At the DFT-r2SCAN level, an O atom (bonded to 2 Ga; to 3 Ga without the defect; 2.84 Å from the defect) at an O vacancy (charge 0; the missing O was bonded to 3 Ga; nearest metals Ga at 1.4 Å, Ga at 1.7 Å, Ga at 2.3 Å, Ga at 3.3 Å and Ga at 3.4 Å) in amorphous form of Ga2O3 (remark: such values missed their lab check; a learned potential made the glass; includes a lasting rearrangement of the glass) shows an oxygen-17 quadrupolar coupling C_Q of 5.83 MHz and a quadrupolar asymmetry parameter η_Q of 0.66.
At the r2SCAN+rVV10 level, AlN, layered hexagonal, buckling suppressed by constraint, cation-site dopants Ga (12.5%) and La (12.5%) (0 GPa, Al36Ga6La6N48 quasirandom supercell, single configuration) shows an effective coordination number (ECN) of Al of 4.0, an average first-shell bond length of Al of 1.933 angstrom, an effective coordination number (ECN) of La of 4.6, an average first-shell bond length of La of 2.337 angstrom, an effective coordination number (ECN) of Ga of 4.2 and an average first-shell bond length of Ga of 2.012 angstrom.
According to DFT-r2SCAN, the titanium-lanthanum pair (Ti_Hf–La_Hf) in ZrHfO4 in Pc (polar orthorhombic phase, Hf and Zr in alternate (001) planes, charge -1, atom: Ti with 7 O at 1.81 to 2.58 Å, part of the defect) has a Ti Bader charge q (ground state) of 2.30 e.
At the BEEF-vdW on rev-vdW-DF2 geometries level, an ordered monolayer of the thiol C11H22S (R-SH → RS* + H*, R = undec-10-enyl, H* on a surface anion) on bare rutile SnO2(110) (surface density 3.11 molecules per nm², 2 in each cell) (remark: not checked against measurements; sensitive to the slab's thickness) shows a monolayer formation energy per molecule from the uncoated substrate and the vapor (negative values favorable) of -2.11 eV.
According to HSE06 on r2SCAN geometries, a Ga atom (bonded to 4 O; 3.48 Å from the defect) at an O vacancy with one H 4.0 Å away (charge -1; as H on metal; the missing O was bonded to 2 In and 1 Ga; the metals nearest to the vacant site are Zn at 1.7 Å, In at 2.0 Å, In at 2.5 Å, Zn at 3.0 Å and Ga at 3.5 Å) in amorphous InGaZnO4 generated with a cooling rate of 270 K/ps (remark: such values missed their lab check; a learned potential made the glass; it may ionize in a larger cell; metals trap two of the electrons, and in HSE06 such forms are almost never as stable as charge +1) has a NQCC C_Q for Ga-71 of 20.2 MHz.
According to HSE06 at r2SCAN's lattice, the vacancy-silicon pair (V_Al–Si_Al) in 2H-AlN (q = -2, point group C1) has a shortest Si–N bond length at the defect of 1.678 angstrom.
At the HISS level, Si on C's site near the interface of nitrided SiO2 on the polar faces of 4H-SiC (6.4 Å into the 4H-SiC from interface 1, the Si face, (0001), of 4H-SiC against nitrided SiO2, at a site bonded to 4 Si) (remark: one site in one model; shallow levels aren't counted) shows a favored charge state with the Fermi energy at the 4H-SiC VBM of 1 e and a stable charge state for E_F at the 4H-SiC conduction band minimum of 0.00 e.
According to r2SCAN on r2SCAN+rVV10 geometries, the adsorbed product of the step H2O → OH* + H* (H2O dissociates at a bond to H) on clean Cu(110) (areal coverage of 0.93 per square nanometer) (remark: the product may have lower forms) has a work function (WF) of the surface with the adsorbed species of 4.68 eV.
At the DFT (LDA) level, a parallel bilayer of CdCl2 in AbC CaB stacking (sites lettered from the bottom, anions in capitals) (remark: not checked against measurements) shows an energy difference ΔE from the AbC AbC configuration of 44.27 meV per unit cell and a van der Waals gap (distance between facing atomic planes) of 3.526 angstrom.
At the DFT-r2SCAN level, the 102 O atoms in amorphous In-Ga-Zn oxide (In:Ga:Zn = 3:2:1) (defect-free, quenched sample 4) (remark: not checked against measurements; a learned potential made the glass) shows an initial-state contribution to the oxygen 1s binding-energy shift, averaged over the 9 sites bonded to 3 indium and 1 zinc atoms and referenced to the average of all oxygen sites of -0.08 eV, an average initial-state chemical shift in O 1s binding energy for the 4 sites that are 4-fold coordinated by indium, referenced to the mean over all oxygen sites of 0.13 eV, an initial-state contribution to the oxygen 1s binding-energy shift, averaged over the 11 sites bonded to 1 indium and 2 gallium atoms and referenced to the average of all oxygen sites of 0.06 eV, a mean initial-state O 1s BE shift from the all-site mean for the 5 sites with 1 In, 2 Ga and 1 Zn nearest neighbours of 0.28 eV, a mean initial-state O 1s BE shift from the all-site mean for the 7 sites with 1 In, 1 Ga and 1 Zn nearest neighbours of -0.27 eV and a mean initial-state O 1s BE shift from the all-site mean for the 4 sites with 1 In, 1 Ga and 2 Zn nearest neighbours of 0.11 eV.
At the optB88-vdW//rev-vdW-DF2 level, Rh(Me-amd)(CO)2 adsorbed on Rh(111) precovered with 7.6 CO per nm² (1.57 nm² cell, Me-amd: N,N'-dimethylacetamidinate) (remark: the same calculation in rev-vdW-DF2 missed its lab check on clean surfaces; a ligand is bound by another atom than usual) shows a ΔE_ads relative to the clean surface (positive = weaker adsorption) of 0.91 eV.
According to PBEsol ΔSCF on HSE06 geometries, a Ga atom (bonded to 1 H at 1.77 Å, 3 N at 1.98 to 2.09 Å and 1 O at 2.04 Å; bonded to the added H; 0.7 Å into the GaN from the interface at the Ga face (0001) of GaN) at interstitial H (charge -1; 0.1 Å into the amorphous Al2O3 from the interface at the Ga face (0001) of GaN) in a stack of Al2O3 on (0001) GaN (remark: atoms' shifts narrowly missed their lab check; one small model of the interface; the glass has partly ordered) has a Ga 2p core-level shift (CLS) referenced to the same atom in the defect-free cell of -0.81 eV, an initial-state part of the defect-induced Ga 2p BE shift (same atom, with vs. without the defect) of -0.73 eV and a Ga 2p ΔBE, final-state part (with defect minus without, same atom) of -0.08 eV.
According to HSE06 ΔSCF on r2SCAN+rVV10 geometries, a Ta atom (in Cl3H2NTa; bonded to N and 3 Cl, and to 2 O of the surface) of the adsorbed product of the step O-TaCl4* + NH3 → O-TaCl3(NH2)* + HCl (earlier: TaCl5 binds at O-H and loses Cl as HCl) on α-cristobalite SiO2(101) surface with 4.9 single silanol groups per nm² (areal coverage of 0.61 per square nanometer) (remark: not checked against measurements; the product may have lower forms; less sure for a transition metal in a compound) has a ΔBE(Ta 4f7/2) vs. gas-phase TaCl5 (reference Ta bonded to 5 Cl) of -1.10 eV.
At the rev-vdW-DF2//r2SCAN+rVV10 level, the etch step (*Ge)SiCl3 + Cl(g) → *Ge• + SiCl4(g) (Cl• breaking the last Si-Ge back bond, from the Si side; once the site has reacted with 2 Cl2) on (100)-(2×1) Si0.5Ge0.5 with one Cl on each dimer atom (at a site where one Si atom starts bonded to Cl at 2.07, Cl at 2.07, Cl at 2.09, Cl at 2.68, Ge at 2.55 Å, 1.22 nm² cell) (remark: not checked against measurements; includes the strain of a crowded layer; one random arrangement of the alloy; without the halogen atom's spin-orbit coupling) shows an adsorption energy of the unreacted molecule (negative = exothermic) of -0.52 eV.
According to DFT-r2SCAN, the chlorine-arsenic pair (Cl_C–As_Si) in 4H-SiC in P6_3mc (4H polytype, charge -1, C1 but nearly Cs symmetry, atom: the defect's Cl, with 3 Si as neighbours) has an Einstein frequency along the stiffest axis (all other atoms fixed) of 326 cm^-1, a second-highest vibrational wavenumber from the single-atom partial Hessian (all other atoms frozen) of 248 cm^-1 and an Einstein-oscillator wavenumber ν̃_E for one atom vibrating along its axis of smallest force constant in an otherwise rigid lattice of 234 cm^-1.
According to RPBE on rescaled rev-vdW-DF2 geometries, O ingress at the Al-terminated (100) face of RuAl (5.6 O/nm² (4/cell), weakest-bound adatom, surface → subsurface (≤ 2.15 Å deep), most stable site of each, rest on the surface) (remark: not checked against measurements; the saddle leads to a state with another adatom moved) has an overall electronic energy barrier (w/o ZPVE) of 3.19 eV.
At the rev-vdW-DF2 level, H2 adsorbed on Si-terminated tetragonal WSi2(112) precovered with 12.1 Si per nm² (1.24 nm² cell) shows a sum of net atomic Bader charges over the adsorbate of -0.01 e, a work-function difference between the surface with and without the adsorbate of -0.02 eV and a highest harmonic wavenumber of the adsorbate of 4264 cm^-1.
According to r2SCAN molecular dynamics, the recoil ejection of F from the surface of fluorinated m-ZrO2(-111) slab with F coverage of 18.0 nm⁻² (one trajectory, outermost F atom with 1 F-Zr bond to the surface given 8.559 eV at 25° from the outward surface normal, random unshadowed azimuth, cell area 1.33 nm², T = 0 K) has a backward pull on the F atom 6.96 fs into the trajectory of 3.98 eV/Å, a backward pull on the F atom 13.69 fs into the trajectory of 3.28 eV/Å, a backward pull on the F atom 22.81 fs into the trajectory of 2.18 eV/Å, a backward pull on the F atom 34.98 fs into the trajectory of 1.01 eV/Å and a backward pull on the F atom 48.66 fs into the trajectory of 0.41 eV/Å.
According to PBE0-D3(BJ)//ωB97X-D3(BJ), the gas-phase protolysis Nb((CH3)3CN)(N(CH3)2)3 + (CH3)3CNH2 → Nb((CH3)3CNH)((CH3)3CN)(N(CH3)2)2 + HN(CH3)2 (remark: the same calculation in ωB97M-V missed its lab check on transition metals' reaction enthalpies) has a 298 K reaction enthalpy of -0.2 kJ/mol.
At the RPBE//rev-vdW-DF2 level, NH2* on Al/Cu-terminated η2-CuAl(001) (b < c < a) (cell cross-section 1.23 nm^2) (remark: not checked against measurements; the surface itself rearranges; at best metastable in rev-vdW-DF2; may be far too high, as forms that rebuild the surface were set aside) shows an integral formation energy per adsorbate at 9.7 nm⁻², NH3(g)/H2(g) references of -0.25 eV.
At the DD-RSH-CAM level, Be on W's site in WO3 in P21/c (remark: the carriers may be the host's own; a charge may not be stable) shows a zero-phonon line for electron capture in charge state +2 of 3.06 eV, a reorganization energy for electron capture by the q = +2 defect of 1.34 eV, a mean energy of the phonons coupled to electron capture by a center of charge +2 of 85 meV, a S (Huang–Rhys, lower bound) for e⁻ capture at q = +2 of 15.8, a classical electron capture barrier for charge state +2 of 0.55 eV and an emission peak energy for radiative electron capture in charge state +2 of 1.72 eV.
According to r2SCAN-D4//ωB97X-D3(BJ), the gas-phase ion-pair formation e⁻ + La(SiMe3)Cl2 → La(SiMe3)Cl⁺ (rearranged) + Cl⁻ + e⁻ (remark: not checked against measurements) has a thermodynamic threshold energy at 0 K of 6.99 eV.
According to a mean-field microkinetic model on optB88-vdW//rev-vdW-DF2 (worse than guessing on published processes), thermal ALD of TaN on N-terminated ε-TaN(10-11) from Ta(N(CH3)2)5, then NH3, then H2 (doses: 10 Pa for 2 s then 100 Pa for 10 s then 100 Pa for 10 s, with 5 s purges) (remark: this model missed its lab check; the model lacks some of a nitride's states, so a lack of growth may be false; the model has no sink for the precursor's carbon, so any that stays limits growth; no growth of TaN; that may be false, as this functional puts deposition too far uphill; the amount may depend on the film's assumed reach) has a net per-cycle N growth at 400 °C of 0.062 atoms/nm² and a net per-cycle Ta growth at 400 °C of 0.051 atoms/nm².
At the RPBE level, In at the (10-13)[1-210] symmetric tilt grain boundary of hcp Ru (one segregated atom for every 0.67 nm² of boundary) (remark: the same calculation in r2SCAN missed its lab check) shows a ΔE_seg for the most stable segregation site, bulk Ru substitutional reference (negative = attractive) of -0.87 eV.
According to r2SCAN+rVV10, wurtzite Al0.75Sc0.25N with O on 6.25% of the anion sites and compensating vacancies on 2.08% of the cation sites ((0001) film at +2% biaxial strain, one quasi-random Al35Sc12N45O3 cell) has an average QTAIM atomic charge of N of -2.35 e.
According to transition-state theory on rev-vdW-DF2//r2SCAN+rVV10, the etch step (*Si)3SiCl + NH3(g) → (*Si)3Si(NH2) + HCl(g) (NH3 replacing Cl) on Si(111) with a monolayer of Cl (one on each outermost Si atom) (supercell cross-section 1.15 nm²) (remark: r2SCAN+rVV10 missed its lab check on barriers) has a log10 of the elementary-step rate per free surface site in s⁻¹ from the gas at p = 1 Torr and T = 25 °C of -11.9, a log10 of the elementary-step rate per free surface site in s⁻¹ from the gas at p = 1 Torr and T = 250 °C of -6.2, a log10 of the elementary-step rate per free surface site in s⁻¹ from the gas at p = 1 Torr and T = 600 °C of -3.1 and a base-10 logarithm of the first-order rate constant in s⁻¹ for reaction of the adsorbed reactant at 25 °C of -5.4.
According to r2SCAN-D4/SMD//B3LYP-D4, the aqueous cleavage of the W-N bond of WO2(OH)-NHWO2OH (a cluster model of the oxidised surface of a nitride of W) by F⁻ (3 further explicit waters, etchant at 1 mol/L, a path on which the metal first binds the new group) (remark: this method missed its lab check; the change with temperature is unreliable; the metal has fewer neighbors than in many solids, so may react far more easily than its film; the metal may hold too few waters; ωB97M-V's barriers on metals are below measured ones; forms with a further bridge, which can be much lower, were left out) has a log₁₀(k_TST/s⁻¹) per bond (80 °C, [etchant] = 1 M) of 9.6.
According to PBEsol on r2SCAN geometries, an Zr atom inserted into amorphous Si3N4 (charge q = +4, E_F − E_VBM = E_g/2, mean of the per-cell minimum-energy sites) (remark: not checked against measurements; a learned potential made the glass; the guest binds to a flaw of the glass in some cells; this method may prefer other sites) has a solution energy referenced to bulk Zr of 2.39 eV and a solution energy referenced to the isolated Zr atom of -4.40 eV.
According to DFT-r2SCAN, an In atom (bonded to 5 O and 1 H; to 6 O without the defect; 1.97 Å from the defect) at an O vacancy holding two H (charge +2; as one H on metal and a hydroxyl; the missing O was bonded to 4 In; nearest metals In at 2.1 Å, In at 2.2 Å, In at 2.5 Å, In at 2.6 Å and Ga at 3.6 Å) in amorphous In-Ga oxide (In:Ga = 2:1) (remark: such values missed their lab check, which had only other elements; a learned potential made the glass) has a C_Q(¹¹⁵In) of 84 MHz and a quadrupolar asymmetry parameter η_Q of 0.33.
According to harmonic transition-state theory on r2SCAN+rVV10//rev-vdW-DF2, the reaction Co(iPr-dad)2* → Co(iPr-dad)* + iPr-dad* on Si-terminated CoSi2(111) precovered with 2.0 N(CH3)2 per nm² (1.49 nm² cell, iPr-dad: 1,4-diisopropyl-1,4-diazabutadiene) (remark: the same calculation in rev-vdW-DF2 missed its lab check on clean surfaces' barriers; the barrier may be too high, as the path starts above the reactants' lowest state; DFT didn't follow the whole path; may be too fast, as any rise to the separated fragments isn't counted) has a log10 of the forward rate coefficient in s⁻¹ at 200 °C of -9.6, a log10 of the forward rate coefficient in s⁻¹ at 300 °C of -6.3, a log10 of the forward rate coefficient in s⁻¹ at 400 °C of -3.9 and a log10 of the reactive sticking coefficient at 300 °C, neglecting site blocking by the layer of -16.1.
According to r2SCAN+rVV10//rev-vdW-DF2, splitting of chemisorbed SiClI into adsorbed SiI and a chlorine adatom on Si-terminated Mo5Si3(110) (remark: the same calculation in rev-vdW-DF2 missed its lab check) has an activation barrier relative to the adsorbed reactant of 0.84 eV.
At the DFT-r2SCAN level, V on Os's site in Os in P63/mmc shows a q_Bader(V) of 1.26 e, a V site moment, m(V) of 0 μ_B, a defect relaxation volume of -0.9 Å^3 and a shortest V-Os interatomic distance of 2.66 angstrom.